First-principles data

B4 Mn1 W1 [Immm, no. 71] was studied in hybrid DFT (HSE06), where its net magnetic moment equals 0.76 μB per atom.
Within DFT (r2SCAN), C1 Cu1 La2 Pt1 [P4/mmm, no. 123] is found to have a formation energy of -0.42 eV per atom.
C2 F6 O3 [P-1, no. 2] was studied in rVV10 (remark: without LO-TO splitting), where its highest zone-center phonon frequency equals 1188 cm⁻¹.
Within DFT (PBEsol), Al1 Bi1 Cu2 O6 [R3, no. 146] is found to have a formation energy of -1.18 eV per atom.
Within DFT (PBEsol), Ga2 La1 Pd1 Zn1 [I-4m2, no. 119] is found to have a bulk modulus of 96 GPa.
Within DFT (r2SCAN), N2 O1 Zr2 [I4/mmm, no. 139] is found to have a static dielectric constant of 14.1.
Within DFT-LDA, Ni1 Ru3 Y2 [R-3m, no. 166] is found to have a calculated band gap of 0.00 eV.
Within DFT (PBEsol), Cd1 Cs1 Li1 S2 [I-4m2, no. 119] is found to have a volume of 24.8 Å³ per atom.
Within DFT (PBEsol), Cs2KRbS2 [P-4m2] is found to have a volume of 39.5 Å³ per atom.
Within DFT (r2SCAN), IrAg2CuAl4 [P3m1] (-1.6% uniaxial strain along [11-20]) is found to have a density of states within about 0.2 eV of the Fermi level of 0.219 states/eV per atom, an energy relative to the unstrained cell of 1.682 meV/atom and a uniaxial stress, positive in tension of -2.092 GPa.
Within hybrid DFT (HSE06), Ge1 S2 [Ibam, no. 72] is found to have a calculated band gap of 3.02 eV. As measured, Ge1 S2 (phase not stated) has a band gap of 3.4 eV.
Within DFT (r2SCAN), CsBi2F7 [Cmmm] (at 7.5 GPa) is found to have a lattice constant a of 7.028 Å, a lattice constant b of 11.36 Å, a lattice constant c of 4.395 Å, a density of 6.475 g/cm³, a mean distance to the nearest neighbour of 2.327 Å and a shortest distance from Bi to its first shell of neighbours of 2.221 Å.